Calculated properties

r2SCAN+D3(BJ) gives CuNbO3 (space group C2/m) (+1.6% biaxial strain in the (001) plane) (remark: doubtful) a mean electronic dielectric constant ε∞ of 5.755 and an isotropically averaged refractive index n(λ → ∞) of 2.399.